Calculated properties

Q: What does r²SCAN give for Sr$_3$AuAl$_3$Ge$_2$ (space group No. 189) (remark: metallic, and in good metals electrons carry most of the heat)?
A: The bulk modulus divided by modulus of rigidity is 1.46, the longitudinal sound velocity is 4.49 km/s, the transverse wave speed c$_T$ is 2.69 km/s, the v$_m$ is 2.97 km/s, the θ$_{Debye}$ is 310 K and the κ$_{min}$ is 0.67 W/m-K.

Task: estimate the r²SCAN result for SrGa$_2$S$_4$ (space group No. 66).
Answer: bulk modulus divided by modulus of rigidity 1.61, longitudinal sound velocity 4.50 km/s, transverse wave speed c$_T$ 2.63 km/s, v$_m$ 2.91 km/s, θ$_{Debye}$ 301 K and κ$_{min}$ 0.65 W/m-K

Q: What does r²SCAN give for RbNaPtP2 (space group Cmcm)?
A: The bulk modulus divided by modulus of rigidity is 1.86, the longitudinal sound velocity is 3.26 km/s, the transverse wave speed c$_T$ is 1.82 km/s, the v$_m$ is 2.03 km/s, the θ$_{Debye}$ is 209 K and the κ$_{min}$ is 0.46 W/m-K.

Task: estimate the r²SCAN result for TiGeO$_4$ (space group No. 65).
Answer: bulk modulus divided by modulus of rigidity 1.80, longitudinal sound velocity 9.01 km/s, transverse wave speed c$_T$ 5.09 km/s, v$_m$ 5.66 km/s, θ$_{Debye}$ 785 K and κ$_{min}$ 2.3 W/m-K

Task: estimate the r²SCAN result for Fe$_4$Zn (space group No. 69) (remark: metallic, and in good metals electrons carry most of the heat).
Answer: bulk modulus divided by modulus of rigidity 2.45, longitudinal sound velocity 5.44 km/s, transverse wave speed c$_T$ 2.80 km/s, v$_m$ 3.13 km/s, θ$_{Debye}$ 407 K and κ$_{min}$ 1.2 W/m-K

Task: estimate the r²SCAN result for DyZnAl (space group No. 194) (remark: metallic, and in good metals electrons carry most of the heat).
Answer: bulk modulus divided by modulus of rigidity 1.29, longitudinal sound velocity 4.77 km/s, transverse wave speed c$_T$ 2.94 km/s, v$_m$ 3.25 km/s, θ$_{Debye}$ 354 K and κ$_{min}$ 0.79 W/m-K

Task: estimate the r²SCAN+U result for CsFe$_3$(SeO$_3$)$_2$F$_6$ (space group No. 164).
Answer: bulk modulus divided by modulus of rigidity 1.74, longitudinal sound velocity 4.60 km/s, transverse wave speed c$_T$ 2.62 km/s, v$_m$ 2.92 km/s, θ$_{Debye}$ 350 K and κ$_{min}$ 0.89 W/m-K

Q: What does r²SCAN+U give for Ni$_2$FePdO$_6$ (space group No. 146) (remark: metallic, and in good metals electrons carry most of the heat)?
A: The bulk modulus divided by modulus of rigidity is 3.00, the longitudinal sound velocity is 6.77 km/s, the transverse wave speed c$_T$ is 3.25 km/s, the v$_m$ is 3.66 km/s, the θ$_{Debye}$ is 505 K and the κ$_{min}$ is 1.6 W/m-K.

Q: What does r²SCAN give for MnCo$_{10}$B$_3$ (space group No. 225) (remark: metallic, and in good metals electrons carry most of the heat)?
A: The bulk modulus divided by modulus of rigidity is 2.18, the longitudinal sound velocity is 6.42 km/s, the transverse wave speed c$_T$ is 3.42 km/s, the v$_m$ is 3.82 km/s, the θ$_{Debye}$ is 529 K and the κ$_{min}$ is 1.6 W/m-K.

Q: What does r²SCAN give for Sc5RhPt4 (space group P4/mmm) (remark: metallic, and in good metals electrons carry most of the heat)?
A: The bulk modulus divided by modulus of rigidity is 3.48, the longitudinal sound velocity is 4.46 km/s, the transverse wave speed c$_T$ is 2.03 km/s, the v$_m$ is 2.29 km/s, the θ$_{Debye}$ is 263 K and the κ$_{min}$ is 0.70 W/m-K.

Q: What does r²SCAN give for W$_4$Cr$_3$ (space group No. 191) (remark: metallic, and in good metals electrons carry most of the heat)?
A: The bulk modulus divided by modulus of rigidity is 2.79, the longitudinal sound velocity is 5.48 km/s, the transverse wave speed c$_T$ is 2.70 km/s, the v$_m$ is 3.03 km/s, the θ$_{Debye}$ is 373 K and the κ$_{min}$ is 1.0 W/m-K.

Q: What does r²SCAN give for Y$_2$RuIn (space group No. 123) (remark: metallic, and in good metals electrons carry most of the heat)?
A: The bulk modulus divided by modulus of rigidity is 2.11, the longitudinal sound velocity is 4.34 km/s, the transverse wave speed c$_T$ is 2.34 km/s, the v$_m$ is 2.61 km/s, the θ$_{Debye}$ is 272 K and the κ$_{min}$ is 0.62 W/m-K.